crystal & space group & system & theory & remark & change in rigid work of separation per F atom relative to the pure crystal [eV] & maximum traction under rigid separation (estimated at the r2SCAN peak-traction opening) [GPa] & relative change in peak traction compared with the pure crystal, estimated at the r2SCAN peak opening [%] \\
\hline
CoSi2 (cobalt disilicide) & Fm-3m & cleavage through a sheet of F on Si sites in the (111) plane, fluorite-type structure, 2.05 F per nm² or 1 per 4 primitive cells of the plane, neutral cell, cut between atomic planes 1.53 Å apart, with Si outermost on both sides & PBEsol on rescaled r2SCAN geometries & not checked against measurements & -1.62 & 25.3 & -13.2 \\